Simulation summary

Measurements on Ag3SbS3 (R3c) find a density of 5.85 g/cm³. With r²SCAN+rVV10, we obtain for silver orthothioantimonite [P63, No. 173] a mass per unit volume of 5.46 g/cm3 and an E_coh per atom of 3.15 eV per atom.